Simulation summary

zincblende Si0.5Ge0.5 in F-43m, no. 216, interstitial W, an ordered alloy, charge +1, spin 1/2, about C3v symmetry, nucleus: Si with 4 Ge at 2.40 to 2.51 Å and 1 W at 2.44 Å, 2.44 Å from the atom with the most spin, mean of 3 alike
functional: hybrid DFT (HSE06)
remark: sensitive to the k-mesh; the isotropic part lacks core polarization
Si-29 contact hyperfine constant: 8.04 MHz
²⁹Si anisotropic hyperfine parameter b (with A∥ = a + 2b): -1.05 MHz

diamond cubic Si, O–Te defect pair (O_i–Te_Si), charge +1, spin 1/2, about Cs symmetry, nucleus: Si with 4 Si at 2.35 to 2.36 Å, 5.75 Å from the atom with the most spin, mean of 2 alike, the higher in isotropic coupling's size of 2 such
functional: r²SCAN on HSE06 geometries
remark: probably depends on the cell's size; the isotropic part lacks core polarization
Si-29 contact hyperfine constant: -21.8 MHz
²⁹Si anisotropic hyperfine parameter b (with A∥ = a + 2b): -0.42 MHz

4H-SiC in P6_3mc, no. 186, Si-site vanadium, 4H polytype, charge -1, spin 1, on the quasi-cubic site of Si, about C3v symmetry, nucleus: Si with 4 C at 1.85 to 1.91 Å, 3.05 Å from the atom with the most spin, mean of 3 alike
functional: DD-PBE0 on HSE06 geometries
remark: the isotropic part lacks core polarization
Si-29 contact hyperfine constant: -18.3 MHz
²⁹Si anisotropic hyperfine parameter b (with A∥ = a + 2b): -0.86 MHz

beta-Si3N4, Si-site Cd, charge -1, spin 1/2, about Cs symmetry, nucleus: Si with 4 N at 1.72 to 1.73 Å, 1.73 Å from the atom with the most spin, the lower in isotropic coupling's size of 2 such
functional: r²SCAN on HSE06 geometries
remark: the isotropic part lacks core polarization
Si-29 contact hyperfine constant: 27.4 MHz
²⁹Si anisotropic hyperfine parameter b (with A∥ = a + 2b): 0.53 MHz